Zn$_{2}$Ba$_{2}$P$_{2}$O in C2/m, #12 by r2SCAN -> linear pressure coefficient of E$_{g}$ -14.8 meV/GPa, computed ∂E$_{g}$/∂(ln V) 0.90 eV, computed volume deformation potential of the minimum direct band gap 0.29 eV, modulus of hydrostatic compression 60.4 GPa
Ca$_{5}$GeSe$_{6}$ in C2/m, #12 by r2SCAN+rVV10 -> linear pressure coefficient of E$_{g}$ -65.7 meV/GPa, computed ∂E$_{g}$/∂(ln V) 3.63 eV, computed volume deformation potential of the minimum direct band gap 3.33 eV, modulus of hydrostatic compression 55.2 GPa
bixbyite indium oxide by r2SCAN -> linear pressure coefficient of E$_{g}$ 33.5 meV/GPa, computed ∂E$_{g}$/∂(ln V) -5.67 eV, computed volume deformation potential of the minimum direct band gap -5.67 eV, modulus of hydrostatic compression 169 GPa; vs experiment: bulk modulus = 178.9 GPa (cubic)
AlGa$_{2}$LaS$_{6}$ in C2/c, #15 by r2SCAN -> linear pressure coefficient of E$_{g}$ 13.2 meV/GPa, computed ∂E$_{g}$/∂(ln V) -0.55 eV, modulus of hydrostatic compression 41.6 GPa
WSnMnO$_{6}$ in P$\bar{3}$1c, #163 by r2SCAN+U -> linear pressure coefficient of E$_{g}$ -53.8 meV/GPa, computed ∂E$_{g}$/∂(ln V) 6.13 eV, computed volume deformation potential of the minimum direct band gap 6.76 eV, logarithmic derivative of the magnetic moment with respect to volume 0.11, modulus of hydrostatic compression 114 GPa
InKAs$_{2}$O$_{7}$ in P$\bar{1}$, #2 by r2SCAN -> linear pressure coefficient of E$_{g}$ 24.9 meV/GPa, computed ∂E$_{g}$/∂(ln V) -0.95 eV, computed volume deformation potential of the minimum direct band gap -1.03 eV, modulus of hydrostatic compression 38.0 GPa
AgAcO$_{2}$ in P6$_{3}$/mmc, #194 by r2SCAN -> linear pressure coefficient of E$_{g}$ 25.3 meV/GPa, computed ∂E$_{g}$/∂(ln V) -2.28 eV, computed volume deformation potential of the minimum direct band gap -3.77 eV, modulus of hydrostatic compression 90.1 GPa
MoIn$_{2}$SbO$_{8}$ in Cmmm, #65 by r2SCAN+U -> linear pressure coefficient of E$_{g}$ 6.1 meV/GPa, computed ∂E$_{g}$/∂(ln V) -1.17 eV, computed volume deformation potential of the minimum direct band gap -1.11 eV, logarithmic derivative of the magnetic moment with respect to volume 0.43, modulus of hydrostatic compression 191 GPa
PNF$_{2}$ in Cmc2$_{1}$, #36 by r2SCAN+rVV10 -> linear pressure coefficient of E$_{g}$ 117 meV/GPa, computed ∂E$_{g}$/∂(ln V) -1.86 eV, computed volume deformation potential of the minimum direct band gap -1.89 eV, modulus of hydrostatic compression 15.8 GPa
huntite-type yttrium iron borate in R32, #155 by r2SCAN+U -> linear pressure coefficient of E$_{g}$ 15.2 meV/GPa, computed ∂E$_{g}$/∂(ln V) -2.65 eV, computed volume deformation potential of the minimum direct band gap -2.68 eV, logarithmic derivative of the magnetic moment with respect to volume 0.04, modulus of hydrostatic compression 174 GPa
C$_{6}$H$_{2}$O$_{2}$F$_{4}$ in P2$_{1}$/c, #14 by r2SCAN+rVV10 -> linear pressure coefficient of E$_{g}$ -23.2 meV/GPa, computed ∂E$_{g}$/∂(ln V) 0.35 eV, computed volume deformation potential of the minimum direct band gap 0.01 eV, modulus of hydrostatic compression 15.3 GPa
Na3AlAs2 in Ibam by r2SCAN -> linear pressure coefficient of E$_{g}$ 172 meV/GPa, computed ∂E$_{g}$/∂(ln V) -4.12 eV, computed volume deformation potential of the minimum direct band gap -3.77 eV, modulus of hydrostatic compression 23.9 GPa